Ca3NiTaO7 (No. 107) by PBE+U -> largest atomic spin magnetic moment 1.420 μ_B
ordered Cd0.5Hg0.25Zn0.25Te (No. 156) by PBE -> C33 69.42 GPa, C44 11.88 GPa, Poisson's ratio (Voigt–Reuss–Hill average) 0.328, longitudinal acoustic velocity (polycrystalline average) 3.032 km s⁻¹, shear sound speed (polycrystalline) 1.534 km s⁻¹, elastic-constant Debye temperature TD 156.9 K